[transition-state theory on rev-vdW-DF2//r2SCAN+rVV10] amorphous SiO2 with 4.1 OH per nm², reaction C4H7O2* + H* → C3H8 + CO2* at a full inhibitor layer of butanoic acid (bound by nPrCOOH + OH* → C4H7O2* + H2O; 3.4 per nm²), 1.45 nm² cell (remark: r2SCAN+rVV10 missed its lab check on layers' densities and losses; a higher saddle may lie on the way; one patch of a glass that a learned potential made; the loss may only thin the layer; the slab has a lower form; with estimated vibrations): base-10 logarithm of the per-site net rate in s⁻¹ at 150 °C, assuming no competing reactions = -27.2, base-10 logarithm of the per-site net rate in s⁻¹ at 250 °C, assuming no competing reactions = -19.4, base-10 logarithm of the per-site net rate in s⁻¹ at 350 °C, assuming no competing reactions = -14.1, base-10 logarithm of the per-site net rate in s⁻¹ at 450 °C, assuming no competing reactions = -10.3
[transition-state theory on rev-vdW-DF2//r2SCAN+rVV10] bare W(110), reaction HfCp(OMe)3 → C8H13HfO3* + H* (by C-H scission; HfCp(OMe)3 = (cyclopentadienyl)trimethoxohafnium) at a full inhibitor layer of aniline (bound by aniline → C6H6N* + ½ H2; 2.0 per nm²), 1.48 nm² cell, gas at 10 Pa (remark: not checked against measurements; assumes that the H is carried off; with estimated vibrations): base-10 logarithm of the per-site net rate in s⁻¹ at 150 °C, assuming no competing reactions = -1.5, base-10 logarithm of the per-site net rate in s⁻¹ at 250 °C, assuming no competing reactions = -2.6, base-10 logarithm of the per-site net rate in s⁻¹ at 350 °C, assuming no competing reactions = -3.4
[transition-state theory on r2SCAN+rVV10] bare TiN(100), reaction [C4H9O3P]H* + MoF6 → [C4H9O3P]MoF5* + HF at a full inhibitor layer of butylphosphonic acid (bound by BuPO3H2 → PC4H10O3* + ½ H2; 5.6 per nm²), less one molecule per cell,, 1.78 nm² cell, gas at 10 Pa (remark: not checked against measurements; from a constrained structure, not a true saddle; other bonds change too; the adsorbed precursor is ionized, so this holds only at about one per cell; the top may be a constrained point on the way into the layer; with estimated vibrations): base-10 logarithm of the per-site net rate in s⁻¹ at 250 °C, assuming no competing reactions = 4.2, base-10 logarithm of the per-site net rate in s⁻¹ at 400 °C, assuming no competing reactions = 4.1, base-10 logarithm of the per-site net rate in s⁻¹ at 550 °C, assuming no competing reactions = 4.1
[transition-state theory on r2SCAN+rVV10] bare molybdenum(110), reaction Hacac → acac* + H* (by O-H scission; Hacac = acetylacetone (enol)), at a gas pressure of 10 Pa, in a 1.12 nm² simulation cell (remark: this method missed its lab check on sticking probabilities; with estimated vibrations): base-10 logarithm of the per-site net rate in s⁻¹ at 150 °C, assuming no competing reactions = 4.4, base-10 logarithm of the per-site net rate in s⁻¹ at 250 °C, assuming no competing reactions = 4.4, base-10 logarithm of the per-site net rate in s⁻¹ at 350 °C, assuming no competing reactions = 4.3, base-10 logarithm of the per-site net rate in s⁻¹ at 450 °C, assuming no competing reactions = 4.3
[transition-state theory on r2SCAN+rVV10] a-HfO₂ with an OH site density of 6.7 sites/nm², reaction [I]* + Hf(NMe2)4 → NMe2* + [I]Hf(NMe2)3 (Hf(NMe2)4 = tetrakis(dimethylamido)hafnium) at a full inhibitor layer of iodoethane (bound by EtI → C2H5* + I*; 1.7 per nm²), less one molecule per cell,, at a gas pressure of 10 Pa, in a 1.19 nm² simulation cell (remark: not checked against measurements; from a constrained structure, not a true saddle; in the adsorbed product the ligand only bridges to the surface; one patch of a glass that a learned potential made; other bonds change too; the constraint may raise the top; the separated products may be too high; with estimated vibrations): base-10 logarithm of the per-site net rate in s⁻¹ at 150 °C, assuming no competing reactions = -3.3, base-10 logarithm of the per-site net rate in s⁻¹ at 250 °C, assuming no competing reactions = -3.7, base-10 logarithm of the per-site net rate in s⁻¹ at 350 °C, assuming no competing reactions = -4.0
[transition-state theory on optB88-vdW//r2SCAN+rVV10] amorphous Si3N4 with 4.3 NH2 and 4.3 NH per nm², reaction [C2H3O2]* + HfCp2Me2 → Me* + [C2H3O2]Hf(C5H5)2Me (HfCp2Me2 = bis(cyclopentadienyl)dimethylhafnium) at a full inhibitor layer of acetic acid (bound by AcOH + NH2* → C2H3O2* + NH3; 4.3 per nm²), less one molecule per cell,, 1.16 nm² cell, gas at 10 Pa (remark: not checked against measurements; its edge-sharing tetrahedra may be unusually reactive; one patch of a glass that a learned potential made; the slab has a lower form; with estimated vibrations): base-10 logarithm of the per-site net rate in s⁻¹ at 150 °C, assuming no competing reactions = -16.4, base-10 logarithm of the per-site net rate in s⁻¹ at 250 °C, assuming no competing reactions = -13.9, base-10 logarithm of the per-site net rate in s⁻¹ at 350 °C, assuming no competing reactions = -12.2
[transition-state theory on optB88-vdW//r2SCAN+rVV10] Si(100)-(2×1), with one OH and one H on each dimer, and every OH on the same side of the row, reaction Si-H* + SiMe3(NMe2) → Si-SiMe3* + HNMe2 (SiMe3(NMe2) = (dimethylamino)trimethylsilane), 1.18 nm² cell, gas at 10 Pa (remark: r2SCAN+rVV10 missed its lab check on sticking probabilities; with estimated vibrations): base-10 logarithm of the per-site net rate in s⁻¹ at 150 °C, assuming no competing reactions = -10.9, base-10 logarithm of the per-site net rate in s⁻¹ at 250 °C, assuming no competing reactions = -9.3, base-10 logarithm of the per-site net rate in s⁻¹ at 350 °C, assuming no competing reactions = -8.2, base-10 logarithm of the per-site net rate in s⁻¹ at 450 °C, assuming no competing reactions = -7.4
[transition-state theory on rev-vdW-DF2//r2SCAN+rVV10] bare ruthenium(0001), reaction HfCp(NMe2)3 → C11H22HfN3* + H* (by C-H scission; HfCp(NMe2)3 = (cyclopentadienyl)tris(dimethylamido)hafnium) at a full inhibitor layer of hexafluoroacetylacetone (enol) (bound by Hhfac → C5HO2F6* + ½ H2; 2.5 per nm²), less one molecule per cell,, at a gas pressure of 10 Pa, in a 1.57 nm² simulation cell (remark: not checked against measurements; a product has no bond to the surface, and might desorb; assumes that the H is carried off; with estimated vibrations): base-10 logarithm of the per-site net rate in s⁻¹ at 150 °C, assuming no competing reactions = 2.7, base-10 logarithm of the per-site net rate in s⁻¹ at 250 °C, assuming no competing reactions = 4.0, base-10 logarithm of the per-site net rate in s⁻¹ at 350 °C, assuming no competing reactions = 3.8
[transition-state theory on HSE06-D3(BJ)//r2SCAN+rVV10] a-Al₂O₃ with an OH site density of 7.2 sites/nm², reaction O-H* + MoO2Cl2 → O-MoO2Cl* + HCl at a full inhibitor layer of 1,2,4-triazole (bound by triazole + OH* → C2H2N3* + H2O; 2.7 per nm²), at a gas pressure of 10 Pa, in a 1.11 nm² simulation cell (remark: not checked against measurements; from a constrained structure, not a true saddle; one patch of a glass that a learned potential made; the slab has a lower form; with estimated vibrations): base-10 logarithm of the per-site net rate in s⁻¹ at 250 °C, assuming no competing reactions = 2.1, base-10 logarithm of the per-site net rate in s⁻¹ at 400 °C, assuming no competing reactions = 1.6, base-10 logarithm of the per-site net rate in s⁻¹ at 550 °C, assuming no competing reactions = 1.3
[transition-state theory on r2SCAN+rVV10] model ruthenium native oxide, disordered RuO₂ on Ru(0001), OH density 3.8 per nm², reaction O-[C3H9Si]* + Hf(NMe2)4 → O-Hf(NMe2)3* + [C3H9Si]NMe2 (Hf(NMe2)4 = tetrakis(dimethylamido)hafnium) at a full inhibitor layer of (dimethylamino)trimethylsilane (bound by SiMe3(NMe2) + H* → SiC3H9* + C2H7N; 2.5 per nm²), less one molecule per cell,, at a gas pressure of 10 Pa, in a 1.57 nm² simulation cell (remark: not checked against measurements; from a constrained structure, not a true saddle; its electronic state is in doubt; one patch of a glass that a learned potential made; other bonds change too; the top may be a constrained point on the way into the layer; with estimated vibrations): base-10 logarithm of the per-site net rate in s⁻¹ at 150 °C, assuming no competing reactions = -23.8, base-10 logarithm of the per-site net rate in s⁻¹ at 250 °C, assuming no competing reactions = -20.2, base-10 logarithm of the per-site net rate in s⁻¹ at 350 °C, assuming no competing reactions = -17.8
[transition-state theory on rev-vdW-DF2//r2SCAN+rVV10] OH-terminated a-MoO₃ (4.1 OH/nm²) as a model for molybdenum native oxide, reaction OH* + aniline → NHPh* + H2O, at a gas pressure of 10 Pa, in a 1.46 nm² simulation cell (remark: this method missed its lab check on sticking probabilities; an electron probably moves on adsorption; an upper limit; one patch of a glass that a learned potential made; the adsorbed molecule is an ion; with estimated vibrations): base-10 logarithm of the per-site net rate in s⁻¹ at 150 °C, assuming no competing reactions = -5.1, base-10 logarithm of the per-site net rate in s⁻¹ at 250 °C, assuming no competing reactions = -4.2, base-10 logarithm of the per-site net rate in s⁻¹ at 350 °C, assuming no competing reactions = -3.6, base-10 logarithm of the per-site net rate in s⁻¹ at 450 °C, assuming no competing reactions = -3.2
[transition-state theory on rev-vdW-DF2//r2SCAN+rVV10] wurtzite CoO(0001) with 5.7 bridging OH per nm² (a model of native cobalt oxide), reaction Ru(tmm)(CO)3 → Ru(tmm)(CO)2* + CO (Ru(tmm)(CO)3 = tricarbonyl(trimethylenemethane)ruthenium), at a gas pressure of 10 Pa, in a 1.40 nm² simulation cell (remark: this method missed its lab check on sticking probabilities; a lower path may exist; this method nearly closes the oxide's gap): base-10 logarithm of the per-site net rate in s⁻¹ at 150 °C, assuming no competing reactions = -12.0, base-10 logarithm of the per-site net rate in s⁻¹ at 250 °C, assuming no competing reactions = -9.8, base-10 logarithm of the per-site net rate in s⁻¹ at 350 °C, assuming no competing reactions = -8.3, base-10 logarithm of the per-site net rate in s⁻¹ at 450 °C, assuming no competing reactions = -7.2
[transition-state theory on rev-vdW-DF2//r2SCAN+rVV10] bare copper(111), reaction Hf(NEtMe)4 → Hf(NEtMe)3* + NEtMe* (Hf(NEtMe)4 = tetrakis(ethylmethylamido)hafnium) at a full inhibitor layer of butanethiol (bound by BuSH → C4H9S* + ½ H2; 6.1 per nm²), at a gas pressure of 10 Pa, in a 1.48 nm² simulation cell (remark: not checked against measurements; a higher saddle may lie on the way; a product has no bond to the surface, and might desorb; a surface atom is drawn up, over an unknown barrier; from a constrained structure, not a true saddle; includes a rearrangement of the surface; the product can fall back, so it assumes a further step that takes 1 s; the top may be a constrained point on the way into the layer; with estimated vibrations): base-10 logarithm of the per-site net rate in s⁻¹ at 150 °C, assuming no competing reactions = -33.3, base-10 logarithm of the per-site net rate in s⁻¹ at 250 °C, assuming no competing reactions = -30.1, base-10 logarithm of the per-site net rate in s⁻¹ at 350 °C, assuming no competing reactions = -27.9
[transition-state theory on HSE06-D3(BJ)//r2SCAN+rVV10] Cu₂O(100) with 5.6 bridging OH/nm² (model of native copper oxide), reaction H2 → H* + H*, at a gas pressure of 10 Pa, in a 1.43 nm² simulation cell (remark: r2SCAN+rVV10 missed its lab check on barriers; a higher saddle may lie on the way; a lower path may exist; the product can fall back, so it assumes a further step that takes 1 s; with estimated vibrations): base-10 logarithm of the per-site net rate in s⁻¹ at 150 °C, assuming no competing reactions = -15.5, base-10 logarithm of the per-site net rate in s⁻¹ at 250 °C, assuming no competing reactions = -12.8, base-10 logarithm of the per-site net rate in s⁻¹ at 350 °C, assuming no competing reactions = -12.6, base-10 logarithm of the per-site net rate in s⁻¹ at 450 °C, assuming no competing reactions = -12.5
[transition-state theory on optB88-vdW//r2SCAN+rVV10] a-Ta₂O₅ with an OH site density of 4.7 sites/nm², reaction O-H* + Mo(cht)(CO)3 → O-Mo(CO)3(cht·H)* (Mo(cht)(CO)3 = tricarbonyl(cycloheptatriene)molybdenum), at a gas pressure of 10 Pa, in a 1.27 nm² simulation cell (remark: r2SCAN+rVV10 missed its lab check on sticking probabilities; one patch of a glass that a learned potential made; the product can fall back, so it assumes a further step that takes 1 s; the saddle may be that of another motion; the slab has a lower form; with estimated vibrations): base-10 logarithm of the per-site net rate in s⁻¹ at 150 °C, assuming no competing reactions = -6.0, base-10 logarithm of the per-site net rate in s⁻¹ at 250 °C, assuming no competing reactions = -5.8, base-10 logarithm of the per-site net rate in s⁻¹ at 350 °C, assuming no competing reactions = -7.2, base-10 logarithm of the per-site net rate in s⁻¹ at 450 °C, assuming no competing reactions = -8.3